DFT results

[HSEsol] IGZO (InGaZnO4) (P2/m), complex formed by a tungsten-for-indium substitution and a vacant zinc site, ordered cation sublattice, most stable configuration taken separately for each charge state (remark: not checked against measurements): transition level above valence band (+2/+1) = 0.27 eV, pressure coefficient of the transition level's height above the valence band (+2/+1) = -23 meV/GPa, pressure coefficient of the transition level's depth below the conduction band (+2/+1) = 46 meV/GPa
[DFT-HSE06] substrate-free 1L 2H-WS2 with one Ru adatom (remark: such sites, shapes and spins missed their lab check): net spin moment (charge +1) = 3 μB, distance from the Ru atom to its nearest neighbour, S (charge +1) = 2.37 Å, height of the Ru atom above the sheet's outer atomic plane (charge +1) = 1.45 Å, Bader charge of the Ru atom (charge +1) = 0.59 e, net spin moment (charge 0) = 2 μB, distance from the Ru atom to its nearest neighbour, S (charge 0) = 2.27 Å
[RPBE ΔSCF on r2SCAN+rVV10 geometries] bare (100) face of TiN, N atom (bonded to 2 C and Si, and to Ti of the surface; one of 2 alike) of intact adsorbed SiMe2(NMe2)2, θ = 0.86 nm⁻² (remark: its lab check passed, but had no case like this; the hole is probably overscreened in this small cell): core-level N 1s binding energy (from the Fermi level, calibrated to one measured line) = 400.71 eV, core-level N 1s binding-energy shift (relative to the substrate's own line) = 3.49 eV
[transition-state theory on r2SCAN+rVV10] a-Si2N2O, reaction Si-O + HCl → Si-Cl + H-O of one molecule with one Si-O bond, single typical site: bond length 1.6 Å, Si under attack with 3 O and 1 N neighbors, departing O with 2 Si neighbors and a bond angle of 145° (remark: not checked against measurements; a learned potential made the glass; other bonds change too; the attacked bond doesn't fully break; no tunnelling or back reaction): log10 of the prefactor in s⁻¹ (including the zero-point term, 900 °C) = 12.9